Task: estimate the r²SCAN+D3(BJ) result for a neutral vacancy on the oxygen sublattice (site 2 of 4) in K2TaNbO6 (Cm, #8) (vs. pure elements, 30 atoms/cell) (remark: doubtful: it includes the strain energy of another functional's geometry).
Answer: E_form 6.4 eV

Q: What does PBEsol give for a neutral vacancy on the silicon sublattice in IrRhCuSi (F-43m, #216) (vs. pure elements, 32 atoms/cell)?
A: The E_form is 4.1 eV.

Task: estimate the HSE06 result for neutral antisite ruthenium on the aluminum sublattice (site 1 of 6) in WRuCu2Al6 (Amm2, #38) (vs. pure elements, 30 atoms/cell) (remark: doubtful: it includes the strain energy of another functional's geometry).
Answer: E_form 0.3 eV

Task: estimate the PET-OMat-S (machine-learned potential) result for a neutral Pd vacancy (site 3 of 5) in Pd12CuSn3 (P4/mmm) (32-atom cell, from the pure elements).
Answer: E_form 1.0 eV

Task: estimate the vdW-DF-cx result for a neutral vacancy on the cadmium sublattice in CdInGaO4 (Cm, #8) (vs. pure elements, 28 atoms/cell) (remark: doubtful: it includes the strain energy of another functional's geometry).
Answer: E_form 4.9 eV

Task: estimate the MACE-MPA-0+D3(BJ) (machine-learned potential) result for a neutral vacancy on the oxygen sublattice (site 2 of 4) in ZnSnO3 (Pnc2, #30) (vs. pure elements, 40 atoms/cell).
Answer: E_form 4.1 eV

Task: estimate the GAM result for a neutral vacancy on the sulfur sublattice (site 3 of 3) in W3MoS6Te2 (P-6m2, #187) (vs. pure elements, 36 atoms/cell) (remark: doubtful: it includes the strain energy of another functional's geometry).
Answer: E_form 2.3 eV

Task: estimate the SCAN result for the neutral rubidium self-interstitial in Rb2PdCl3I (Amm2, #38) (vs. pure elements, 28 atoms/cell) (remark: doubtful: it includes the strain energy of another functional's geometry).
Answer: E_form -1.8 eV

Task: estimate the r2SCAN result for a neutral vacancy on the rhodium sublattice in MgRh3Zn2O8 (R-3m, #166) (vs. pure elements, 28 atoms/cell).
Answer: E_form 4.1 eV

Task: estimate the SOGGA result for neutral antisite zinc on the nickel sublattice in Zr3PtNi2Zn3 (P31m, #157) (vs. pure elements, 27 atoms/cell) (remark: doubtful: it includes the strain energy of another functional's geometry).
Answer: E_form 0.3 eV

Q: What does r2SCAN give for a neutral interstitial nitrogen atom in Y3PdZn2 (P4/mmm, #123) (vs. pure elements, 24 atoms/cell)?
A: The E_form is -2.0 eV.

Q: What does r²SCAN+rVV10 give for a neutral Ar interstitial in BaN3Cl (P21/m) (30-atom cell, from the pure elements)?
A: The E_form is 2.0 eV.

Q: What does optPBE-vdW give for the neutral silver self-interstitial in Ca5Ag (C2/m, #12) (36-atom cell, Ag-rich growth conditions) (remark: doubtful: it includes the strain energy of another functional's geometry)?
A: The E_form is -0.6 eV.

Task: estimate the r²SCAN-L result for a neutral Sc vacancy (18-fold site) in Sc2Ni12P7 (P-6) (42-atom cell, from the pure elements) (remark: doubtful: it includes the strain energy of another functional's geometry).
Answer: E_form 3.2 eV

Q: What does PET-OMat-S (machine-learned potential) give for the neutral calcium self-interstitial in CaMgCu (P31m, #157) (vs. pure elements, 27 atoms/cell) (remark: doubtful: a label or description may not fit the structure that was computed)?
A: The E_form is 2.4 eV.

Task: estimate the PET-OMAD-S (machine-learned potential) result for a neutral vacancy on the lanthanum sublattice (site 2 of 4) in La9AlSn2 (P4/mmm, #123) (vs. pure elements, 24 atoms/cell).
Answer: E_form 1.2 eV

Q: What does r2SCAN give for neutral antisite tellurium on the scandium sublattice (9-fold site) in Sc5Si2Te (Fmmm, #69) (vs. pure elements, 32 atoms/cell)?
A: The E_form is 0.5 eV.

Q: What does r2SCAN give for neutral antisite silver on the copper sublattice in Ag8CuIn3 (P3m1, #156) (vs. pure elements, 48 atoms/cell) (remark: doubtful: the cells may differ in a second way, such as a distortion that only some of them made, so their differences needn't come from the stated change)?
A: The E_form is -0.7 eV.

Task: estimate the r²SCAN+rVV10 result for a neutral vacancy on the cadmium sublattice (site 1 of 3) in PbCd3S4 (Pm, #6) (vs. pure elements, 32 atoms/cell) (remark: doubtful: it includes the strain energy of another functional's geometry).
Answer: E_form 3.3 eV

Q: What does vdW-DF2 give for a neutral Ge vacancy (site 2 of 6) in Sn2Si5CGe6 (P1) (28-atom cell, from the pure elements) (remark: doubtful: it includes the strain energy of another functional's geometry)?
A: The E_form is -0.2 eV.

Task: estimate the HSE06 result for a neutral Ge vacancy in CuIrGeS4 (Imma) (28-atom cell, from the pure elements) (remark: doubtful: it includes the strain energy of another functional's geometry).
Answer: E_form 5.0 eV

Task: estimate the r²SCAN+D3(BJ) result for neutral antisite magnesium on the zinc sublattice (site 5 of 6) in MgZn6O7 (R3m, #160) (vs. pure elements, 42 atoms/cell).
Answer: E_form -2.5 eV

Task: estimate the HSE06 result for neutral antisite sulfur on the bismuth sublattice (3-fold site) in a sheet of Bi2Sb2S3Se3 (vs. pure elements, 30 atoms/cell).
Answer: E_form 1.7 eV

Q: What does PET-MAD-S 1.6 (machine-learned potential) give for neutral antisite germanium on the vanadium sublattice (site 2 of 3) in TiV3C2Ge2 (P3m1, #156) (vs. pure elements, 32 atoms/cell)?
A: The E_form is 4.3 eV.

Q: What does PET-OMat-S+D3(BJ) (machine-learned potential) give for a neutral vacancy on the tellurium sublattice (site 3 of 4) in MgCd5S2Te4 (Cm, #8) (vs. pure elements, 24 atoms/cell)?
A: The E_form is 2.3 eV.

Task: estimate the r2SCAN result for neutral antisite silver on the lanthanum sublattice (next to 4 Ag, 1 Al and 9 La) in La4AgAl (P4/mmm, #123) (vs. pure elements, 24 atoms/cell).
Answer: E_form -0.3 eV

Q: What does HSE06+D3(BJ) give for a neutral interstitial hydrogen atom in Hf2TiSnS8 (P3m1, #156) (vs. pure elements, 36 atoms/cell) (remark: doubtful: it includes the strain energy of another functional's geometry)?
A: The E_form is 1.0 eV.

Q: What does r2SCAN give for a neutral vacancy on the magnesium sublattice (site 1 of 2) in Mg2Zn4S5Se (Cm, #8) (vs. pure elements, 36 atoms/cell)?
A: The E_form is 6.1 eV.

Task: estimate the MACE-MPA-0 (machine-learned potential) result for a neutral vacancy on the iron sublattice (next to 3 Co and 5 Fe) in Fe6Co (R-3m, #166) (28-atom cell, Co-rich growth conditions).
Answer: E_form 2.1 eV

Q: What does r²SCAN+SOC give for a neutral vacancy on the arsenic sublattice (next to 4 Ga) in Ga5Al3N6As2 (P3m1, #156) (vs. pure elements, 48 atoms/cell)?
A: The E_form is -2.2 eV.

Q: What does HSE06 give for a neutral vacancy on the magnesium sublattice (site 3 of 3) in Mg5HfAu6 (P-1, #2) (vs. pure elements, 24 atoms/cell) (remark: doubtful: it includes the strain energy of another functional's geometry)?
A: The E_form is 1.8 eV.

Task: estimate the PBEsol result for a neutral vacancy on the oxygen sublattice (site 1 of 8) in HfNb2TiO8 (Pm, #6) (vs. pure elements, 24 atoms/cell).
Answer: E_form 5.7 eV